Formula	Symmetry	Method	Lattice parameter a [Å]	Volumetric mass density [g/cm^3]	Mean distance to the closest neighbouring atom [Å]
Cs2F6NaRh	Fm-3m, cubic	HSE06	8.801	4.928	2.260